orthorhombic intermetallic La<sub>2</sub>CuGa [Pmmn] was studied in r2SCAN, where its cell volume per atom equals 25 A^3/atom. Within Meep, on r2SCAN, Ti5Bi4 [I4/m] is found to have a wire grid polarizer contrast ratio at 365 nm of 28.0 dB and a transmission of the wire grid at 365 nm of 65 %. Ruddlesden-Popper barium orthoplumbate [I4/mmm] was studied in r2SCAN0, where its calculated E<sub>g</sub>^dir equals 4.44 eV, its D<sub>calc</sub> equals 7.47 g/cm³ and its signed distance to the hull of all other phases (positive above) equals -27 meV per atom. In experiments on Ba2PbO4 (I4/mmm), the density is 7.34 g/cm³ (tetragonal). the cubic In<sub>4</sub>Sb<sub>3</sub>As (210) surface [P-43m] was studied in r2SCAN+rVV10, where its surface energy γ equals 0.7 J m⁻². α-MoO3 [Pnma] was studied in r2SCAN+D4, where its modulus of elasticity in shear equals 45 GPa and its tensile modulus equals 106 GPa. PbLa3O2 [I4/mmm] was studied in r2SCAN, where its cell volume per atom equals 24 A^3/atom. Within r2SCAN, ScPO4 [C2221] is found to have a magnetic moment of 0.0 Bohr magnetons per atom. Within r2SCANh, of the electrons alone, at long wavelengths, triclinic BGGSe [P1] is found to have an optical birefringence of 0.089 and an optical refractive index of 2.463. The (116) surface plane of tetragonal MgPt<sub>7</sub>Ge<sub>2</sub> (magnesium platinum germanide) [I4/mmm] was studied in r2SCAN, where its vacuum work function equals 5.1 eV. orthorhombic TlFeBr<sub>3</sub> (thallium iron bromide) [Pnma] was studied in Meep, on r2SCAN with the gap of HSE06, where its wire grid polarizer contrast ratio at 365 nm equals 0.1 dB and its transmission of the wire grid at 365 nm equals 96 %. cubic Sr<sub>3</sub>Y<sub>2</sub>Ge<sub>3</sub>O<sub>12</sub> [Ia-3d] was studied in r2SCAN, where its magnetic moment equals 0.0 Bohr magnetons per atom. rhombohedral MgGaTi(PO<sub>4</sub>)<sub>3</sub> [R3c] was studied in r2SCAN+U, where its magnetic moment equals 0.0 Bohr magnetons per atom. Within r2SCAN+rVV10, hexagonal Ti<sub>7</sub>Nb<sub>3</sub>Ga<sub>3</sub>Sb<sub>3</sub> (titanium niobium gallium antimonide) [P-62m] is found to have a ν<sub>NQR</sub> of the highest-frequency ⁹³Nb line of 7.04 MHz. monoclinic manganese thiochromite [C2/m] was studied in HSE06, where its calculated energy gap equals 1.9 eV. MnScGaS4 [Pnma] was studied in r2SCAN, where its maximum on-site magnetic moment equals 4.33 μ_B, its magnetization equals 0.00 T and its energy of the lowest non-ferromagnetic order relative to the ferromagnetic state equals -7 meV per magnetic atom. tetragonal Ba<sub>3</sub>NiO<sub>5</sub> (barium nickel oxide) [I4/mcm] was studied in r2SCAN, where its incompressibility equals 78 GPa.